Simulation summary

We ran rSCAN on the (100) surface of Hg2 Mg1 Se1 Te2 (I$\bar{4}$m2) (6.9 Å slab) (remark: doubtful: it includes the strain energy of another functional's geometry) and found that its surface energy is 0.2 J/m2.
When the (11-20) surface of Ga2AlAs3 (P3m1) (8.1 Å film) is calculated with MS2 (remark: doubtful: it includes the strain energy of another functional's geometry), the surface energy is 0.8 J/m2.
We ran MACE-MPA-0 (machine-learned potential) on the (100) surface of CoNiSi4 (Pmmn) (5.7 Å film) and found that its surface energy is 1.4 J/m2.
When the (001) surface of alpha-MoSi$_{2}$ (I4/mmm) (3.9 Å slab) is calculated with SevenNet-l3i5 (machine-learned potential), the surface energy is 1.2 J/m2.